Calculated properties

r2SCAN predicts that MgAuAs (space group Pnma, No. 62) has a G of 27 GPa and a Young's modulus of 72 GPa. r2SCAN gives Co4Ni (space group I4/m, No. 87) a G of 86 GPa and a Young's modulus of 228 GPa. r2SCAN gives Zn3(PO4)2 (space group Aea2, No. 41) a G of 33 GPa and a Young's modulus of 88 GPa. r2SCAN predicts that LaTh3Co2C4H2 (space group C2, No. 5) has a G of 70 GPa and a Young's modulus of 179 GPa. r²SCAN+rVV10 gives SnS6 (space group P-1, No. 2) a G of 12 GPa and a Young's modulus of 29 GPa. r2SCAN gives Mg2AlNbO6 (space group R3, No. 146) a G of 106 GPa and a Young's modulus of 270 GPa. r2SCAN gives MgZn2Se3 (space group Cmc21, No. 36) a G of 24 GPa and a Young's modulus of 63 GPa. r²SCAN+rVV10 predicts that FeV3S4Cl4 (space group Cc) has a G of 18 GPa and a Young's modulus of 45 GPa. PBEsol gives PdBe2 (space group Fd-3m, No. 227) a G of 64.1 GPa and a Young's modulus of 171 GPa. r2SCAN predicts that HgZnAs2 (space group P42/m, No. 84) has a G of 14 GPa and a Young's modulus of 39 GPa. r2SCAN gives Zn2TcO4 (space group C2221, No. 20) a G of 59 GPa and a Young's modulus of 158 GPa. r²SCAN+U predicts that K2Mn7Fe4O20(OH)2 (space group P1) has a G of 76 GPa. r2SCAN gives Mg5Sn3Ge2P10 (space group Pna21, No. 33) a G of 31 GPa and a Young's modulus of 80 GPa. r²SCAN+rVV10 gives TlInSiF6 (space group Fm-3m, No. 225) a G of 6 GPa and a Young's modulus of 16 GPa. r²SCAN+rVV10 gives cristobalite-like BPO4 a G of 67 GPa and a Young's modulus of 150 GPa. r2SCAN predicts that FeMo3S8 (space group Pm, No. 6) has a G of 25 GPa and a Young's modulus of 62 GPa.